| crystal | space group | case | method | lattice thermal conductivity in its best direction at 100 K by the Boltzmann equation in r2SCAN [W/(m K)] | mean lattice thermal conductivity with one isotope of each element at 100 K by the Boltzmann equation in r2SCAN [W/(m K)] | share of the heat-carrying phonons' scattering that is by four-phonon collisions at 100 K by the Boltzmann equation in r2SCAN [%] | free path beyond which half of the heat is carried at 100 K by the Boltzmann equation in r2SCAN [nm] | lattice thermal conductivity along a at 100 K by the Boltzmann equation in r2SCAN [W/(m K)] | lattice thermal conductivity along b at 100 K by the Boltzmann equation in r2SCAN [W/(m K)] |
|---|---|---|---|---|---|---|---|---|---|
| Ag2BeSnSe4 | I-42m | temperature: 100, grain: 2 | r²SCAN+rVV10 | 3.52 | 3.17 | 12.0 | 30.8 | 3.52 | 3.52 |